First-principles data

According to r²SCAN + a Boltzmann size-effect model, ScPtGa (Pnma, #62) ((111) top surface, current along [1-10], single crystal with fully diffuse surfaces) (remark: not checked against measurements; its bulk resistivity comes from a calculation that missed its lab check) has a square-wire resistivity at 295 K and 5 nm linewidth of 44.1 μΩ cm, a square-wire resistivity at 295 K and 10 nm linewidth of 33.6 μΩ cm and a square-wire resistivity at 295 K and 20 nm linewidth of 28.4 μΩ cm.